Simulation summary

crystal  space group  system  functional  result
WZr₁₅O₉N₁₆(11̄0) surface  P1  -  DFT-r2SCAN  surface energy σ 1.35 J m-2
Ba4IrO7  P-1  (001) surface  the study of adsorption in HSE06 (starting from r2SCAN's structures)  E_ads of H₂O (HSE06) -0.68 eV
Cu₇Cs₂Sb₂  P321  -  vdW-DF3-opt2  magnetization M 0.00 Bohr magnetons per atom
In₈NiMg₂(001) surface  P4/mmm  -  DFT-r2SCAN  r2SCAN molecular adsorption energy of CO -0.40 eV
ordered Ba₁.₅Sr₀.₅C₃  Cm  -  r2SCAN+rVV10  mean atomic volume 20.6 Å^3/atom
FeBiCl₄  P4/nnc  -  r2SCANh  calculated E_g 2.43 eV
Zr(TeO3)2  P21  (001) surface  DFT-r2SCAN  adsorption energy (E_ads) of H₂O -1.14 eV
Pt₃Sb(110) surface  Pm3̄m  -  DFT-r2SCAN  work function 4.63 eV